DFT results

## Sc6P2S3O [#2], substitutional selenium on the phosphorus site, site fraction 1/6
SOGGA11 results
remark: doubtful: it includes the strain energy of another functional's geometry
substitutional energy: 0.26 eV

## ordered YPt2In0.5Ga0.5 [#164]
PBEsol results
density of electronic states g(E) within roughly 0.4 eV on either side of the Fermi level: 0.483 states/eV per atom
G_VRH: 41.60 GPa
E_VRH: 113.7 GPa
C11: 202.1 GPa
C12: 141.9 GPa
C13: 100.7 GPa

## Nb3B2 [#127]
AM05 results
density of electronic states g(E) within roughly 0.4 eV on either side of the Fermi level: 0.317 states/eV per atom

## W2Ru3Ir3 [#187], substitutional tantalum on the tungsten site (site 1 of 2), site fraction 1/6
r²SCAN results
substitutional energy: -0.84 eV